First-principles data

According to PBEsol ΔSCF on r2SCAN geometries, a nearest-neighbor N_i–B_Ga pair in wurtzite GaN [P63mc] (charge -1, atom: Ga with 5 N at 1.99 to 2.20 Å, 2.0 Å from the defect) (remark: such values missed their lab check, which had only other elements) has a Ga 2p BE shift vs. pristine crystal of -0.78 eV.